[r²SCAN] Hf2BSe (R-3m): states at the Fermi level per eV per atom of its element (Hf 5d) = 0.45, states at the Fermi level per eV per atom of its element (B 2p) = 0.12, states at the Fermi level per eV per atom of its element (Se 4p) = 0.097
[r²SCAN] ScPd6In (P4/mmm): states at the Fermi level per eV per atom of its element (Sc 3d) = 0.41, states at the Fermi level per eV per atom of its element (Pd 4d) = 0.64, states at the Fermi level per eV per atom of its element (In 5s) = 0.23, states at the Fermi level per eV per atom of its element (In 5p) = 0.17